Simulation summary

HSE06 on r²SCAN geometries predicts that an O atom (bonded to 2 In and 1 Ga; 2.50 Å from the defect) at interstitial H (charge -1; as a hydroxyl; nearest metals Zn at 2.4 Å, Ga at 2.4 Å, Zn at 2.7 Å, In at 3.1 Å and In at 3.3 Å) in amorphous InGaZnO4 (remark: such values missed their lab check; a learned potential made the glass; metals trap two of the electrons, and in HSE06 such forms are almost never as stable as charge +1; includes a lasting rearrangement of the glass) has a ¹⁷O quadrupolar coupling constant C_Q of 4.65 MHz.